Calculated properties

## Ni3Pt2Rh (P3m1)
rMS-RPBEl results
density of states within about 0.2 eV of the Fermi level: 1.242 states/eV per atom
spin polarisation near the Fermi level: -33.83 %
largest spin moment on one atom: 0.899 μB

## Mn4SiV3 (R-3m)
r2SCAN meta-GGA results
remark: doubtful
density of states within about 0.2 eV of the Fermi level: 0.382 states/eV per atom
spin polarisation near the Fermi level: -85.27 %
largest spin moment on one atom: 1.414 μB

## Be2Se3Sn3Te2 (R3m), 4 GPa
MS-PBEl results
density of states within about 0.2 eV of the Fermi level: 0.239 states/eV per atom

## Co4Ir3Ru (Cm)
DFT (PBEsol) results
density of states within about 0.2 eV of the Fermi level: 1.323 states/eV per atom
spin polarisation near the Fermi level: 3.38 %
largest spin moment on one atom: 0.818 μB

## PdSn4 (Ccce), +2% biaxial strain in the (001) plane
TPSS results
remark: doubtful
density of states within about 0.2 eV of the Fermi level: 0.383 states/eV per atom

## MoN3Ti2 (Immm), 3 GPa
DFT (PBEsol) results
density of states within about 0.2 eV of the Fermi level: 0.444 states/eV per atom

## IrNi5TaTi (Pmm2)
SCAN results
remark: doubtful
density of states within about 0.2 eV of the Fermi level: 0.297 states/eV per atom

## CoHfMnPt (Pmmm), -0.5% (001) biaxial strain
r2SCAN meta-GGA results
density of states within about 0.2 eV of the Fermi level: 0.411 states/eV per atom
mean Fermi velocity: 4.409 10⁵ m/s
spin polarisation near the Fermi level: -71.57 %
largest spin moment on one atom: 3.615 μB